Simulation summary

With DFT-r2SCAN, we obtain for the molybdenum cobalt silicide MoCoSi [Pnma] a formation energy from the elements of -0.4 eV per atom.

When ThTi2O6 (C2/m) is measured, the formation enthalpy is -3095 kJ/mol (monoclinic (thorutite), 298 K). Calculations on ThTi2O6 [C2/m] with DFT-HSE06 yield a formation energy from the elements of -3.5 eV per atom.

With DFT-r2SCAN, we obtain for V4W3Al [Pmmm] a formation energy from the elements of -0.1 eV per atom.

Calculations on TmS [Fm-3m] with DFT-r2SCAN yield a formation energy from the elements of -2.2 eV per atom.

With DFT-r2SCAN, we obtain for Ga2AlAsTe3 [P1] a formation energy from the elements of -0.4 eV per atom.

Calculations on CsZnPO4 [Pnma] with r²SCAN+rVV10 yield a formation energy from the elements of -2.3 eV per atom.

With DFT-r2SCAN, we obtain for the lanthanum nickel carbide La2Ni5C3 [P4/mbm] a formation energy from the elements of -0.3 eV per atom.

With DFT-r2SCAN, we obtain for the strontium samarium oxide SrSm2O4 [Fd-3m] a formation energy from the elements of -3.5 eV per atom.

With r²SCAN+rVV10, we obtain for K2SrAu4 [R-3m] a formation energy from the elements of -0.4 eV per atom.

Calculations on the iron zinc indium nitride Fe6ZnInN2 [R-3m] with DFT-r2SCAN yield a formation energy from the elements of 0.0 eV per atom.

With DFT-HSE06, we obtain for cubic antiperovskite Mg3SbN a formation energy from the elements of -0.7 eV per atom.

With DFT-r2SCAN, we obtain for the Rh-Pd-Be compound RhPd2Be3 [P4/mmm] a formation energy from the elements of -0.7 eV per atom.

With r²SCAN+rVV10, we obtain for Pd4Se [P-421c] a formation energy from the elements of -0.2 eV per atom.

Calculations on the magnesium cadmium zinc selenide Mg2CdZn2Se5 [I-4m2] with DFT-r2SCAN yield a formation energy from the elements of -1.1 eV per atom.

Calculations on the Ho-Ag-Ga compound HoAgGa [C2/m] with DFT-r2SCAN yield a formation energy from the elements of -0.5 eV per atom.

Calculations on ErNiRh2B [P4/mmm] with DFT-r2SCAN yield a formation energy from the elements of -0.8 eV per atom.